Calculated properties

At the transition-state theory on r²SCAN+rVV10 level, one H2 molecule in glassy SiO2 (at one cell's limiting aperture, a ring window of 9 Si and 9 O atoms, centered 2.6 Å from the closest atom of the undeformed glass, nearest contact H–O 2.39 Å) (remark: not checked against measurements; a learned potential made the glass; one of the path's saddles is unconfirmed, so the barrier may be too low; uncertain by an order of magnitude or more) shows a log₁₀ gas permeability in mol·m/(m²·s·Pa), that cell, dilute limit, 25 °C of -13.0, a log₁₀ gas permeability in mol·m/(m²·s·Pa), that cell, dilute limit, 200 °C of -12.7, a log₁₀ gas permeability in mol·m/(m²·s·Pa), that cell, dilute limit, 400 °C of -12.5 and a log₁₀ gas permeability in mol·m/(m²·s·Pa), that cell, dilute limit, 900 °C of -12.1.